| Formula | Symmetry | System | Theory | Remark | Result |
|---|---|---|---|---|---|
| Ta3ZnN | Cmcm | at 4 GPa | HISS | - | density of states N(E) averaged over approximately EF ± 0.2 eV 0.242 states/eV per atom |
| Co₇Cu | P6̄m2, no. 187 | - | DFT-PBEsol | - | net magnetic moment μ 1.39 μB/atom |
| Al₃GaB₂N₆ | P3m1, no. 156 | pressurized to 10 GPa | optB88-vdW | - | computed minimum direct band gap 3.996 eV |
| AgCrZr₂ | P4/mmm, no. 123 | +2% biaxial strain parallel to (001) | DFT-r2SCAN | doubtful | energy relative to the unstrained structure 4.417 meV atom⁻¹ |